DFT results

formula, system, method, remark, isotropic ⁷³Ge hyperfine coupling a [MHz], axial ⁷³Ge hyperfine coupling b (A∥ = a + 2b) [MHz]
zinc-blende SiGe, "silicon–germanium divacancy, an ordered alloy, charge +1, spin 1/2, about Cs symmetry, nucleus: Ge with 3 Si at 2.38 to 2.40 Å, 6.11 Å from the atom with the most spin", hybrid DFT (HSE06), the isotropic part lacks core polarization, -51.7, -9.45